First-principles data

* initially bare m-HfO₂(-111) at an oxygen replacement density of 5.3 nm⁻², with 2 F taking the place of each O, 1.31 nm² surface cell: HSE06//r2SCAN+rVV10 vacuum level shift relative to the unmodified surface, referenced to the electrostatic potential deep in the slab 1.71 eV
* rearranged NH₂/NH-terminated amorphous Si₃N₄ after replacement of 1.7 NH₂/nm² with Cl, 1.16 nm² surface cell: HSE06//r2SCAN+rVV10 (remark: one patch of a glass that a learned potential made) vacuum level shift relative to the unmodified surface, referenced to the electrostatic potential deep in the slab 0.56 eV
* Si(110):H, one H on each top Si atom, after substituting Br for 2.4 H per nm², 1.25 nm² surface cell: HSE06//r2SCAN+rVV10 (remark: r2SCAN+rVV10 missed its lab check on level shifts) vacuum level shift relative to the unmodified surface, referenced to the electrostatic potential deep in the slab 0.49 eV